- Al4AsSb3 [R3m], on the lattice of Ga4AsSb3: MACE-MPA-0 (machine-learned potential) min. optical phonon freq. at Γ (imag. as negative) 43.83 cm⁻¹